Simulation summary

Within GGA-PBE, PbSbAsO6 [P312] (remark: doubtful: it includes the strain energy of another functional's geometry) is found to have a formation energy referenced to the P-31m phases of PbSb2O6 and PbAs2O6 of 13.75 meV per atom.